At the r2SCAN level, ZrPbF₈ [Pc, no. 7] (metal: Li, role: cathode) shows a mean voltage with Li down to 1.5 V of 3.87 V, a capacity for Li down to 1.5 V of 238 mAh/g and a change of volume with Li down to 1.5 V of 29 %.
According to r²SCAN+U, Cs2FeF6 [I4/mmm] has a mean voltage with Li down to 1.5 V of 3.22 V, a capacity for Li down to 1.5 V of 246 mAh/g and a change of volume with Li down to 1.5 V of 3 %.
According to r2SCAN, Bi2B3O6(PO4) [C2] has a mean voltage with Li down to 1.5 V of 2.64 V, a capacity for Li down to 1.5 V of 251 mAh/g and a change of volume with Li down to 1.5 V of 22 %.